DFT results

r²SCAN+rVV10 gives the etch step (*O)SiF3 + HF(g) + H2O(g) → *OH + H2O(g) + SiF4(g) (HF breaking the last Si-O back bond, with H2O as the proton's relay; once the site has reacted with 2 HF) on α-cristobalite SiO₂(101) at 4.9 NH₂/nm² (1.63 nm² supercell) (remark: a proton is already shared or passed in the adsorbed state; the surface is metastable, as it has a lower form) a zero-point correction to the co-adsorption energy of both molecules before reaction of 0.14 eV.